Simulation summary

Task: estimate the r²SCAN result for CuNi<sub>8</sub>Pa<sub>2</sub>Si (Pmmm).
Answer: mean atomic volume 13.3 Å3/atom

Task: estimate the r²SCAN result for Bi3Ru3O11 (Pn-3) (remark: the magnetic order is undecided).
Answer: maximum local magnetic moment 0.71 Bohr magnetons, μ_0M_s 0.04 T, absolute value of the spin polarization at E<sub>F</sub> 41 % and energy of the lowest non-ferromagnetic order relative to the ferromagnetic state -29 meV per magnetic atom

Q: What does HSE06 give for BiAl2Te4 (P4/nnc)?
A: The calculated energy band gap is 2.13 eV.

Q: What does r2SCAN+U give for SrLaMnTaO6 (P21) (elements: metals)?
A: The lowest antisite pair formation energy is 0.20 eV.

Task: estimate the r2SCAN+DMFT at 600 K with no U on the anions, paramagnetic, from the conductivity under 0.5 eV result for O<sub>4</sub>ReSr (Cmcm) (double counting: following, kelvin: 600, wavelength: 633).
Answer: DMFT plasma frequency from the optical conductivity below 0.5 eV 2.81 eV

Task: estimate the HSE06 result for IrLa<sub>12</sub>Nb<sub>3</sub>O<sub>28</sub> (Pm) (remark: the magnetic order is undecided).
Answer: net magnetic moment μ 0.05 μB/atom

Task: estimate the r²SCAN result for a (061)-oriented surface of AlBeGa<sub>4</sub>Ir<sub>6</sub> (P2<sub>1</sub>).
Answer: surface energy γ 1.97 J m-2

Task: estimate the r2SCAN+rVV10 result for a (101)-oriented surface of In<sub>6</sub>IrLi<sub>9</sub>MgPd<sub>7</sub> (P2).
Answer: surface energy γ 1.16 J m-2